Calculated properties

When Ca2BN2 in I4/mmm is calculated with r2SCAN, the volume per atom is 18.2 A^3/atom.

When SrPtRhO6 in P312 is calculated with r2SCAN, the closest Rh–O contact distance is 1.95 Å, the closest Pt–O contact distance is 1.98 Å and the closest Sr–O contact distance is 2.51 Å.

We ran HSE06 on Sr3LaMnCrO8 in Amm2 and found that its calculated energy band gap is 2.70 eV.

When Li2ZnS2 in P3m1 is calculated with r2SCAN, the n-type DOS effective mass is 0.25 m0, the conduction band effective density of states Nc at 300 K is 3.1e+18 per cm³, the energy distance from the lowest conduction band to the next is 2.97 eV, the effective mass of holes is 0.85 m0, the hole DOS effective mass is 1.3 m0 and the effective density of states in the valence band at 300 K is 3.7e+19 per cm³.